| Compound | Symmetry | System | Functional | Phonon-limited resistivity at 300 K [μΩ cm] |
|---|---|---|---|---|
| LaNiCuZn | No. 160 | - | DFT (r2SCAN) | 35.2 |
| Zr3Nb3Ir2 | R32 | - | DFT (r2SCAN) | 37.8 |
| HfZrCu | No. 123 | - | DFT-PBEsol | 31.3 |
| Ta2WTi3 | Amm2 | on the lattice of Ta2WMo3 | DFT (r2SCAN) | 50.2 |
| ZrHf2Ru | No. 99 | - | DFT (r2SCAN) | 38.9 |
| B2 RhGa | - | - | DFT (r2SCAN) | 12.2 |
| W3Mo | Ama2 | - | DFT (r2SCAN) | 14.7 |
| HfMoB2 | No. 38 | lattice parameters set to TaMoB2 values | DFT-PBEsol | 12.5 |
| Y2Rh2In | No. 71 | - | DFT-PBEsol | 34.1 |
| SrPtCu4 | P-6m2 | - | DFT (r2SCAN) | 9.9 |
| LaScPt2Ga2 | No. 164 | - | DFT-PBEsol | 36.2 |
| VRh2Pd | No. 123 | - | DFT-PBEsol | 23.7 |